With PBEsol on r2SCAN+rVV10 geometries, we obtain for perovskite CaTiO3 with 4 K for Ca and 4 Ta for Ti in 8 formula units (one quasi-random cell, stress-free, space group P1, pseudocubic axes a ≤ b ≤ c) (remark: not checked against measurements) an a-axis Born effective charge averaged over the O atoms of -3.13 e, an average Born effective charge of O along the b axis of -3.09 e and an average dynamical effective charge of oxygen in the c direction of -3.02 e.
Calculations on the reaction Rh(acac)(cod)* → Rh(acac)* + cod* on Rh(211) precovered with 7.9 NH per nm² (1.78 nm² cell, acac: acetylacetonate, cod: 1,5-cyclooctadiene) with harmonic transition-state theory on optB88-vdW//rev-vdW-DF2 (remark: the same calculation in rev-vdW-DF2 missed its lab check on clean surfaces' barriers; the surface itself rearranges; the path may rise further; only an estimate, as no saddle converged; may be too fast, as any rise to the separated fragments isn't counted) yield a base-10 logarithm of the forward reaction rate constant in s⁻¹ at 200 °C of -4.5, a base-10 logarithm of the forward reaction rate constant in s⁻¹ at 300 °C of -1.6, a base-10 logarithm of the forward reaction rate constant in s⁻¹ at 400 °C of 0.5 and a common logarithm of the reaction probability per surface collision from the gas phase at 300 °C, layer blocking not included of -6.0.
With HSE06 on r2SCAN geometries, we obtain for an O atom (of a hydroxyl; neighbours Ga at 1.88 Å (which has 4 O), Ga at 2.04 Å (3 O); H at 0.972 Å; 0.97 Å from the defect) at interstitial H (charge -1; as a hydroxyl; nearest metals Ga at 2.4 Å, Ga at 2.5 Å, In at 3.1 Å, Ga at 3.3 Å and Ga at 3.3 Å) in amorphous phase of In-Ga-Zn-O with 1:2:1 cation stoichiometry (remark: such values missed their lab check; a learned potential made the glass; metals trap two of the electrons, and in HSE06 such forms are almost never as stable as charge +1; includes a lasting rearrangement of the glass) a ¹⁷O C_Q of -6.15 MHz and an EFG tensor asymmetry of 0.87.
With r2SCAN on HSE06 geometries, we obtain for a Zn–F defect pair (Zn_Ga–F_i) in wurtzite gallium nitride (charge -1, spin 1/2, about Cs symmetry, nucleus: N with 3 Ga at 1.89 to 1.94 Å, with the most spin) a C_Q(¹⁴N) of 3.82 MHz and a Voronoi spin population of the atom of 0.788 electrons.